1. low-cristobalite SiO2 (101) facet carrying trimethylsilyloxy groups at 2.4/nm² and OH at 2.4/nm², C atom (in a molecule with no bond to the surface; bonded to H, C and N; 0.5 Å above the adsorbate-free surface's top heavy atom) of intact adsorbed imidazole, θ = 0.61 nm⁻²: HSE06 ΔSCF on r2SCAN+rVV10 geometries (remark: its lab check passed, but had no case like this; one of several forms of this termination) EB(C 1s) (adsorbate-free surface E_vac = 0, calibrated to one experimental line) 290.78 eV
2. clean amorphous HfO2, C atom (in C2H3O2; bonded to 3 H and C) of reacted acetic acid (split into C2H3O2 (on Hf) and H (on O)), θ = 0.84 nm⁻²: HSE06 ΔSCF on r2SCAN+rVV10 geometries (remark: its lab check passed, but had no case like this; one small patch, and a learned potential made the glass; other products may be lower) EB(C 1s) (adsorbate-free surface E_vac = 0, calibrated to one experimental line) 290.59 eV